HSE06 ΔSCF run on amorphous SiO2 with a monoclinic HfO2(001) overlayer, O atom (bonded to 4 Hf at 1.95 to 2.36 Å; 3.0 Å from the defect's centre; 2.7 Å into the monoclinic HfO2 from the interface) at an O vacancy (charge +2; 3.5 Å into the monoclinic HfO2 from the interface) in a stack (remark: atoms' shifts narrowly missed their lab check; one small model of the interface; atoms move off their sites; the defect has rebonded away from its first site) finished: O 1s binding energy shift with respect to the average peak position within the monoclinic HfO2 without the defect = 1.88 eV
LAK ΔSCF on r2SCAN geometries run on amorphous indium-gallium oxide (3:1 In:Ga), O atom (neighbours Ga at 1.86 Å (which has 4 O), In at 2.05 Å (4 O), In at 2.37 Å (6 O); 2.42 Å from the defect) at an O vacancy (charge 0; the missing O was bonded to 2 In and 1 Ga; nearest metals In at 1.6 Å, Ga at 1.6 Å, In at 2.3 Å, In at 3.2 Å and Ga at 3.5 Å) (remark: not checked against measurements; a learned potential made the glass) finished: core-electron binding energy shift ΔCEBE of O 1s from the O mean in the defect-free film = 0.23 eV
RPBE ΔSCF on r2SCAN+rVV10 geometries run on uncovered (111) face of iridium, O atom (bonded to H and Si, and to Ir of the surface) of intact adsorbed SiMe3(OH), coverage 0.98 per nm² (remark: not checked against measurements) finished: core-level O 1s binding-energy shift (relative to O bonded to H and Si in gaseous SiMe3(OH), after adding the adsorbate-free surface's work function) = -0.55 eV
PBEsol ΔSCF on r2SCAN geometries run on m-hafnium dioxide, Sr_Hf–Cu_i center, charge -1, atom: O with 2 Hf at 2.00 to 2.11 Å, 1 Cu at 2.05 Å and 1 Sr at 2.35 Å, 2.1 Å from the defect (remark: such values missed their lab check) finished: O 1s XPS chemical shift vs. the equivalent site in the defect-free crystal = -0.40 eV, O 1s XPS chemical shift vs. the mean of all oxygen sites in the defect-free crystal = -0.64 eV
PBEsol ΔSCF on r2SCAN geometries run on tetragonal strontium titanium oxide [I4/mcm], vanadium atom occupying a Ti lattice site, charge +1, atom: O with 1 V at 1.79 Å, 1 Ti at 2.15 Å and 4 Sr at 2.70 to 2.85 Å, 1.8 Å from the defect (remark: such values missed their lab check) finished: O 1s XPS chemical shift vs. the equivalent site in the defect-free crystal = 0.38 eV, O 1s XPS chemical shift vs. the mean of all oxygen sites in the defect-free crystal = 0.39 eV
PBEsol ΔSCF on HSE06 geometries run on orthorhombic Hf0.5Zr0.5O2(100) on amorphous SiO2, O atom (bonded to 2 Hf at 2.05 to 2.59 Å and 2 Zr at 2.08 to 2.12 Å; 2.8 Å from the defect's centre; 2.9 Å into the orthorhombic Hf0.5Zr0.5O2 from the interface) at an O vacancy (charge 0; 4.5 Å into the orthorhombic Hf0.5Zr0.5O2 from the interface) in a stack (remark: atoms' shifts narrowly missed their lab check; one small model of the interface; the alloy is an ordered stand-in) finished: O 1s core-level binding-energy shift relative to the mean line inside the defect-free orthorhombic Hf0.5Zr0.5O2 = 0.12 eV, ground-state part of the O 1s core-level binding-energy shift vs. the average line in pristine orthorhombic Hf0.5Zr0.5O2 = 0.10 eV, final-state relaxation contribution to the O 1s binding energy shift relative to the average for atoms inside pristine orthorhombic Hf0.5Zr0.5O2 = 0.02 eV
HSE06 ΔSCF on r2SCAN+rVV10 geometries run on bare (110) face of In0.5Ga0.5As, O atom (bonded to C) of intact adsorbed CO, coverage 0.69 per nm² (remark: not checked against measurements; the alloy is an ordered stand-in; less sure, as electrons probably drifted into a level that the hole pulls down) finished: O 1s XPS chemical shift referenced to the O atom bonded to C in the free CO molecule = -3.23 eV
r2SCAN ΔSCF on HSE06 geometries run on amorphous Al2O3 on (-201) β-Ga2O3, O atom (bonded to 1 H at 0.97 Å and 3 Ga at 2.04 to 2.17 Å; bonded to the added H; 0.7 Å into the β-Ga2O3 from the interface) at interstitial H (charge +1; 0.1 Å into the amorphous Al2O3 from the interface) in a stack (remark: atoms' shifts narrowly missed their lab check; one small model of the interface; the glass has partly ordered) finished: O 1s BE shift vs. the same atom without the defect = 2.62 eV
PBEsol ΔSCF on HSE06 geometries run on amorphous In3GaZn2O8 with an amorphous HfO2 overlayer, O atom (bonded to 3 Hf at 2.08 to 2.17 Å; 0.8 Å into the amorphous HfO2 from the interface) in a stack (remark: atoms' shifts narrowly missed their lab check; one small model of the interface) finished: O 1s BE shift (reference: mean peak position inside the amorphous HfO2 film) = 0.08 eV, ΔE_B(O 1s, initial state) relative to the amorphous HfO2 interior mean = 0.16 eV, final-state contribution to the O 1s core-level shift relative to the mean line inside the amorphous HfO2 = -0.08 eV
r2SCAN ΔSCF run on amorphous In-Ga-Zn oxide (In:Ga:Zn = 1:3:6), O atom (of a hydroxyl; neighbours Ga at 1.86 Å (which has 4 O), Zn at 1.97 Å (4 O); H at 1.018 Å; 1.02 Å from the defect) at interstitial H (charge +1; as a hydroxyl; nearest metals Ga at 2.2 Å, Zn at 2.3 Å, Zn at 2.3 Å, Zn at 2.7 Å and Zn at 2.8 Å) (remark: a learned potential made the glass; includes a lasting rearrangement of the glass; without the cell's charged background, about 0.2 eV higher per unit of positive charge) finished: core-electron binding energy shift ΔCEBE of O 1s from the O mean in the defect-free film = 1.15 eV
HSE06 ΔSCF on r2SCAN geometries run on amorphous In-Ga-Zn-O (In:Ga:Zn = 2:3:1), O atom (neighbours Ga at 1.88 Å (which has 5 O), Ga at 1.88 Å (4 O), In at 2.15 Å (6 O), Zn at 2.33 Å (5 O)), defect-free, quenched sample 6 (remark: not checked against measurements; a learned potential made the glass) finished: core-electron binding energy shift ΔCEBE of O 1s from the O mean in the defect-free film = 0.67 eV
r2SCAN ΔSCF on HSE06 geometries run on amorphous SiO2 with an amorphous Al2O3 overlayer, O atom (bonded to 1 H at 0.96 Å, 1 Si at 1.71 Å and 1 Al at 1.83 Å; bonded to the added H; 0.4 Å into the amorphous Al2O3 from the interface) at an O vacancy with added 2 H (charge +2; 0.4 Å into the amorphous Al2O3 from the interface) in a stack (remark: atoms' shifts narrowly missed their lab check; one small model of the interface; includes a wider rearrangement of the stack) finished: O 1s BE shift (reference: mean peak position inside the amorphous Al2O3, defect absent) = 3.31 eV
HSE06 ΔSCF run on SiO2 on Si(111), O atom (bonded to 1 H at 0.96 Å and 1 Si at 1.61 Å with an angle of 115°; 3.1 Å from the defect's centre; 4.5 Å into the amorphous SiO2 from the interface) at a Si dangling bond (backed by two O and one Si) with added F (charge 0; 1.6 Å into the amorphous SiO2 from the interface) in a stack (remark: atoms' shifts narrowly missed their lab check; one small model of the interface) finished: O 1s BE shift (reference: mean peak position inside the amorphous SiO2, defect absent) = -0.03 eV
r2SCAN ΔSCF on HSE06 geometries run on amorphous InGaZnO4 with an amorphous HfO2 overlayer, O atom (bonded to 3 Hf at 2.06 to 2.12 Å; 3.3 Å from the defect's centre; 1.8 Å into the amorphous HfO2 from the interface) at interstitial O (charge -2; 1.1 Å into the amorphous InGaZnO4 from the interface) in a stack (remark: atoms' shifts narrowly missed their lab check; one small model of the interface; includes a wider rearrangement of the stack; atoms move off their sites) finished: O 1s BE shift (reference: mean peak position inside the amorphous HfO2, defect absent) = -0.38 eV
PBEsol ΔSCF on r2SCAN+rVV10 geometries run on unfunctionalized (0001) face of hexagonal La2O3, surface O atom (bonded to 4 La; 1.0 Å below the adsorbate-free surface's top heavy atom) beside reacted acetylacetone (enol) (split into C5H7O2 (on La) and H (on O)), coverage 0.83 per nm² (remark: its lab check passed, but had no case like this; the substrate's O line converged slowly; other products may be lower; a little less sure, as it converged slowly) finished: O 1s core-level shift with respect to the substrate line = -0.13 eV
r2SCAN ΔSCF on r2SCAN+rVV10 geometries run on α-cristobalite SiO2(101) with 4.9 single silanols per nm², O atom (in H5O3Si2; bonded to 2 O) of the adsorbed product of the step O-SiH2(SiH3)* + O3 → O-SiH(SiH3)(OOOH)* (earlier: Si3H8 binds at O-H and loses SiH3 as SiH4), coverage 0.61 per nm² (remark: not checked against measurements; the product may have lower forms; less sure, as electrons probably drifted into a level that the hole pulls down) finished: O 1s CLS vs. O bonded to 2 O in gas-phase O3 = -6.86 eV, ΔBE_fs(O 1s) relative to O bonded to 2 O in gas-phase O3 = -2.37 eV
LAK ΔSCF on r2SCAN geometries run on amorphous In-Ga-Zn-O (In:Ga:Zn = 10:1:1), O atom (of a hydroxyl; neighbours In at 2.17 Å (which has 6 O), Ga at 2.28 Å (6 O), In at 2.35 Å (5 O); H at 0.979 Å; 0.98 Å from the defect) at interstitial H (charge -1; as a hydroxyl; nearest metals In at 2.5 Å, In at 2.7 Å, In at 2.8 Å, Ga at 2.8 Å and Ga at 2.9 Å) (remark: a learned potential made the glass; it may ionize in a larger cell; metals trap two of the electrons, and in HSE06 such forms are almost never as stable as charge +1; without the cell's charged background, about 0.2 eV higher per unit of positive charge) finished: core-electron binding energy shift ΔCEBE of O 1s from the O mean in the defect-free film = 1.07 eV
HSE06 ΔSCF on r2SCAN geometries run on HfZrO4 [Pc], La on Zr's site next to W on Hf's site, polar orthorhombic phase, Hf and Zr in alternate (001) planes, charge +1, atom: O with 1 W at 1.88 Å, 1 Zr at 2.19 Å and 1 La at 2.28 Å, 1.9 Å from the defect (remark: such values missed their lab check) finished: O 1s XPS chemical shift vs. the equivalent site in the defect-free crystal = 0.71 eV, O 1s XPS chemical shift vs. the mean of all oxygen sites in the defect-free crystal = 0.47 eV
HSE06 ΔSCF on r2SCAN geometries run on amorphous gallium-zinc oxide (2:1 Ga:Zn), O atom (neighbours Ga at 1.83 Å (which has 4 O), Zn at 1.87 Å (3 O), Ga at 1.87 Å (5 O); 2.49 Å from the defect) at interstitial H (charge -1; as H on metal; nearest metals Ga at 1.6 Å, Zn at 1.9 Å, Ga at 3.0 Å, Ga at 3.3 Å and Ga at 3.6 Å) (remark: not checked against measurements; a learned potential made the glass; usually not the lowest form at this charge; includes a lasting rearrangement of the glass; without the cell's charged background, about 0.2 eV higher per unit of positive charge) finished: core-electron binding energy shift ΔCEBE of O 1s from the O mean in the defect-free film = -0.37 eV
r2SCAN ΔSCF on r2SCAN+rVV10 geometries run on clean 4H-SiC(11-20) surface, O atom (in C2H5O; bonded to C, and to Si of the surface) of reacted EtOH (split into C2H5O (on Si) and H (on C)), coverage 0.93 per nm² (remark: not checked against measurements; other products may be lower) finished: O 1s chemical shift relative to O bonded to H and C in ethanol vapour = -2.26 eV, initial-state part of the O 1s shift (relative to O bonded to H and C in gaseous EtOH) = 0.30 eV, final-state (screening) part of the O 1s shift (relative to O bonded to H and C in gaseous EtOH) = -2.56 eV
r2SCAN ΔSCF on HSE06 geometries run on a-SiO2 on a-InGaZnO4 (model 2), O atom (bonded to 2 Si at 1.64 to 1.65 Å with an angle of 113°; 3.2 Å from the defect's centre; 5.2 Å into the amorphous SiO2 from the interface) at an O vacancy with added H (charge +1; 5.7 Å into the amorphous SiO2 from the interface) in a stack (remark: atoms' shifts narrowly missed their lab check; one small model of the interface) finished: O 1s BE shift vs. the same atom without the defect = 0.77 eV
PBEsol ΔSCF on r2SCAN geometries run on monoclinic HfO2(001) between TiN(111) electrodes, O atom (bonded to 3 Hf at 2.01 to 2.12 Å; 2.4 Å from the defect's centre; 3.2 Å into the monoclinic HfO2(001) from the electrode's outer plane) at interstitial H (0.9 Å outside the electrode's outer plane) in a stack (remark: atoms' shifts narrowly missed their lab check; one small model of the interface) finished: O 1s BE shift vs. the same atom without the defect = -0.02 eV, initial-state O 1s binding energy shift relative to the same atom in the defect-free structure = -0.02 eV, final-state contribution to the O 1s core-level shift relative to the same atom without the defect = 0.00 eV
r2SCAN ΔSCF on HSE06 geometries run on amorphous Al2O3 on amorphous In3GaZn2O8, O atom (bonded to 1 Ga at 1.91 Å, 1 Zn at 1.94 Å and 1 In at 2.24 Å; 3.0 Å from the defect's centre; 2.6 Å into the amorphous In3GaZn2O8 from the interface) at an O vacancy with added N (charge +1; 0.1 Å into the amorphous In3GaZn2O8 from the interface) in a stack (remark: atoms' shifts narrowly missed their lab check; one small model of the interface) finished: O 1s BE shift (reference: mean peak position inside the amorphous In3GaZn2O8, defect absent) = 0.32 eV
PBEsol ΔSCF on r2SCAN+rVV10 geometries run on AlN(0001) with a 3:4 ratio of adsorbed F to top-layer Al, O atom (bonded to C, and to Al of the surface) of intact adsorbed acetic acid, coverage 1.00 per nm² (remark: not checked against measurements; the slab has an unscreened polarization field; a bond of the surface opens) finished: O 1s XPS chemical shift referenced to the O atom bonded to C in the free AcOH molecule = 1.77 eV
HSE06 ΔSCF on r2SCAN geometries run on amorphous In-Ga-Zn oxide (In:Ga:Zn = 2:1:1), O atom (neighbours Ga at 1.86 Å (which has 5 O), Ga at 1.88 Å (5 O), Zn at 2.10 Å (4 O), In at 2.14 Å (6 O)), defect-free, quenched sample 8 (remark: not checked against measurements; a learned potential made the glass) finished: core-electron binding energy shift ΔCEBE of O 1s from the O mean in the defect-free film = 0.91 eV
r2SCAN ΔSCF run on amorphous indium-gallium oxide (1:2 In:Ga), O atom (neighbours Ga at 1.88 Å (which has 5 O), Ga at 2.01 Å (6 O), In at 2.17 Å (6 O), In at 2.34 Å (6 O); 2.69 Å from the defect) at an O vacancy (charge +2; the missing O was bonded to 1 In and 2 Ga; nearest metals Ga at 2.1 Å, In at 2.1 Å, Ga at 2.2 Å, Ga at 2.6 Å and Ga at 3.4 Å) (remark: not checked against measurements; a learned potential made the glass; without the cell's charged background, about 0.2 eV higher per unit of positive charge) finished: core-electron binding energy shift ΔCEBE of O 1s from the O mean in the defect-free film = 0.26 eV
LAK ΔSCF on r2SCAN geometries run on amorphous indium-zinc oxide (2:1 In:Zn), O atom (neighbours Zn at 2.05 Å (which has 5 O), In at 2.13 Å (6 O), In at 2.15 Å (6 O), In at 2.17 Å (6 O)), defect-free, quenched sample 3 (remark: not checked against measurements; a learned potential made the glass) finished: core-electron binding energy shift ΔCEBE of O 1s from the O mean in the defect-free film = -0.04 eV
r2SCAN ΔSCF on r2SCAN+rVV10 geometries run on hydroxylated anatase TiO2(001), with 4.7 terminal OH per nm², O atom (bonded to Mo) of intact adsorbed MoO2Cl2, coverage 0.78 per nm² (remark: not checked against measurements; the real surface's full reconstruction is left out) finished: O 1s XPS chemical shift referenced to the O atom bonded to Mo in the free MoO2Cl2 molecule = -1.26 eV, initial-state contribution to the O 1s core-level shift relative to O bonded to Mo in gas-phase MoO2Cl2 = 0.31 eV, O 1s BE shift due to final-state effects, referenced to O bound to Mo in MoO2Cl2 vapor = -1.57 eV
HSE06 ΔSCF on r2SCAN geometries run on amorphous indium-gallium oxide (2:1 In:Ga), O atom (of those within 4 Å) whose 1s level changes most at an O vacancy (charge 0) (remark: not checked against measurements; a learned potential made the glass; some sites may ionize in a larger cell; some sites aren't minima in HSE06; some sites include a lasting rearrangement of the glass) finished: O 1s core-level shift (CLS) from the mean O 1s binding energy of the defect-free film, averaged over the 8 sites with 3 In and 1 Ga nearest neighbours = 0.18 eV, site-averaged O 1s CLS in 4-fold indium coordination (3 sites, site BE minus mean O BE in the defect-free film) = 0.00 eV, O 1s core-level shift (CLS) from the mean O 1s binding energy of the defect-free film, averaged over the 5 sites with 1 In and 2 Ga nearest neighbours = 0.29 eV
HSE06 ΔSCF run on HfSiO4 film on the Si(001) substrate, O atom (bonded to 2 Si at 1.67 to 1.68 Å with an angle of 139°; 1.7 Å from the defect's centre; at the interface) at a Si dangling bond (backed by two Si and one O) (charge 0; spin moment 1 μB; 0.7 Å into the Si from the interface) in a stack (remark: atoms' shifts narrowly missed their lab check; one small model of the interface; the mean of any spin-split line) finished: O 1s BE shift vs. the same atom without the defect = -0.08 eV
LAK ΔSCF on r2SCAN geometries run on amorphous In2O3 (a-In2O3), O atom (neighbours In at 2.10 Å (which has 5 O), In at 2.15 Å (6 O), In at 2.23 Å (6 O); 1.64 Å from the defect) at an O vacancy holding one H (charge +1; as H on metal; the missing O was bonded to 4 In; nearest metals In at 2.3 Å, In at 2.4 Å, In at 2.5 Å, In at 2.5 Å and In at 3.0 Å) (remark: not checked against measurements; a learned potential made the glass; without the cell's charged background, about 0.2 eV higher per unit of positive charge) finished: core-electron binding energy shift ΔCEBE of O 1s from the O mean in the defect-free film = -0.15 eV
r2SCAN ΔSCF run on monoclinic ZrO2 [P21/c], Sc on Zr's site next to Sc on Zr's site, charge 0, atom: O with 1 O at 1.48 Å and 2 Sc at 2.10 to 2.26 Å, 2.1 Å from the defect (remark: such values missed their lab check) finished: O 1s XPS chemical shift vs. the equivalent site in the defect-free crystal = 2.28 eV, O 1s XPS chemical shift vs. the mean of all oxygen sites in the defect-free crystal = 2.05 eV, initial-state contribution to the O 1s core-level shift relative to the same site in the perfect crystal = 2.07 eV, final-state relaxation contribution to the O 1s BE shift from the perfect-lattice value at the same site = 0.21 eV